Simulation summary

Formula; Symmetry; Theory; Calculated band gap Eg [eV]
Rb₂HfW₃O₁₂ (rubidium hafnium tungsten oxide); R3̄m; HSE06; 3.97
Be₂PN₃; Cmc2₁; HSE06; 6.34
MoPd₅Te (molybdenum palladium telluride); P4/mmm; r2SCAN; 0.00
GeSe₂S; Pna2₁; r2SCAN; 1.89